{"compound": "AlC2Ta3 MAX phase", "system": "nitrogen atom occupying a carbon lattice site, 1 in 16", "method": "r²SCAN", "remark": "doubtful: it includes the strain energy of another functional's geometry", "ΔE_sub [eV]": -0.44}
{"compound": "ordered MgSn0.25Si0.75N2", "space_group": "#5", "system": "gallium atom occupying a silicon lattice site (site 2 of 2), 1 in 6", "method": "MACE-MPA-0+D3(BJ) (machine-learned potential)", "ΔE_sub [eV]": 2.92}
{"compound": "CCaFKO3", "space_group": "#187", "system": "sodium atom occupying a potassium lattice site, 1 in 4", "method": "PBE+D3", "remark": "doubtful: it includes the strain energy of another functional's geometry", "ΔE_sub [eV]": 0.44}
{"compound": "C54 TiSi2", "space_group": "Fddd", "system": "Mo substituting for Ti, 1 in 12", "method": "optB88-vdW", "remark": "doubtful: it includes the strain energy of another functional's geometry", "ΔE_sub [eV]": 0.36}
{"compound": "CdZn2O3", "space_group": "P21", "system": "Ga substituting for Zn (site 2 of 2), 1 in 8", "method": "r²SCAN", "ΔE_sub [eV]": -0.62}
{"compound": "HfN6Zr5", "space_group": "#47", "system": "phosphorus atom occupying a nitrogen lattice site (site 4 of 4), 1 in 12", "method": "GGA-PBE", "remark": "doubtful: it includes the strain energy of another functional's geometry", "ΔE_sub [eV]": 2.81}
{"compound": "lead titanium oxide (PbTiO3)", "space_group": "#6", "system": "indium atom occupying a lead lattice site, 1 in 6", "method": "MACE-MPA-0 (machine-learned potential)", "ΔE_sub [eV]": 0.98}
{"compound": "ordered MgSn0.5Si0.5N2", "space_group": "#82", "system": "antimony atom occupying a tin lattice site, 1 in 4", "method": "GGA-PBE", "ΔE_sub [eV]": 1.86}
{"compound": "ordered In0.25Ga0.75N", "space_group": "#156", "system": "cadmium atom occupying a gallium lattice site (site 1 of 3), 1 in 12", "method": "PET-OMat-S (machine-learned potential)", "ΔE_sub [eV]": 3.06}
{"compound": "Al3GaIn2N6", "space_group": "#8", "system": "tin atom occupying an aluminum lattice site (site 1 of 3), 1 in 9", "method": "GGA-PBE", "ΔE_sub [eV]": 4.17}
{"compound": "C3Ge2Pb", "space_group": "#156", "system": "boron atom occupying a germanium lattice site (site 2 of 2), 1 in 8", "method": "GGA-PBEsol", "ΔE_sub [eV]": 0.24}
{"compound": "trigonal elemental selenium", "space_group": "#154", "system": "iodine substitutional, 1 in 27", "method": "r2SCAN+rVV10", "remark": "doubtful: it includes the strain energy of another functional's geometry", "ΔE_sub [eV]": 0.75}
{"compound": "NbMoS2Se2", "space_group": "P-6m2", "system": "V substituting for Mo, 1 in 4", "method": "rev-vdW-DF2", "ΔE_sub [eV]": 0.16}
{"compound": "Ge3Si3N8", "space_group": "R3", "system": "In substituting for Ge, 1 in 6", "method": "MACE-MPA-0+D3(BJ) (machine-learned potential)", "ΔE_sub [eV]": 2.04}
{"compound": "AsBrCd2", "space_group": "#156", "system": "gallium atom occupying a cadmium lattice site (4-fold site), 1 in 18", "method": "GGA-PBE", "remark": "doubtful: it includes the strain energy of another functional's geometry", "ΔE_sub [eV]": 0.14}
{"compound": "ordered Sb2Se0.5S0.5Te2", "space_group": "#1", "system": "iodine atom occupying a tellurium lattice site (site 1 of 4), 1 in 12", "method": "MACE-MPA-0 (machine-learned potential)", "ΔE_sub [eV]": -0.34}
{"compound": "SnO2", "space_group": "Cmmm", "system": "Sb substituting for Sn (site 2 of 2), under +1% of biaxial strain in the (110) plane, 1 in 8", "method": "SCAN", "remark": "doubtful: it includes the strain energy of another functional's geometry", "ΔE_sub [eV]": 1.58}
{"compound": "ordered PbS0.75Se0.25", "space_group": "#47", "system": "iodine atom occupying a selenium lattice site, 1 in 4", "method": "AM05", "remark": "doubtful: it includes the strain energy of another functional's geometry", "ΔE_sub [eV]": 0.93}
{"compound": "ordered Hf0.5Ti0.5Te2", "space_group": "#164", "system": "tantalum atom occupying a hafnium lattice site, 1 in 4", "method": "PET-MAD-S 1.6 (machine-learned potential)", "remark": "doubtful: it includes the strain energy of another functional's geometry", "ΔE_sub [eV]": 1.91}
{"compound": "ThO2", "space_group": "Fm-3m", "system": "H substituting for O, 1 in 16", "method": "SevenNet-0 (machine-learned potential)", "ΔE_sub [eV]": 5.13}
{"compound": "GeSiW", "space_group": "#107", "system": "gallium atom occupying a germanium lattice site, 1 in 9", "method": "GGA-PBEsol", "ΔE_sub [eV]": -0.14}
{"compound": "AgCuTi2", "space_group": "#99", "system": "zirconium atom occupying a titanium lattice site (next to 2 Ag, 4 Cu and 8 Ti), 1 in 16", "method": "SevenNet-l3i5 (machine-learned potential)", "ΔE_sub [eV]": 0.15}
{"compound": "ordered Ga0.2Al0.8As0.6Sb0.4", "space_group": "#8", "system": "indium atom occupying an aluminum lattice site (next to 3 As and 1 Sb), 1 in 12", "method": "r²SCAN", "ΔE_sub [eV]": 0.33}
{"compound": "S2Se4Zr3", "space_group": "#146", "system": "antimony atom occupying a sulfur lattice site (site 2 of 2), 1 in 8", "method": "PET-MAD-S 1.6+D3(BJ) (machine-learned potential)", "ΔE_sub [eV]": 3.07}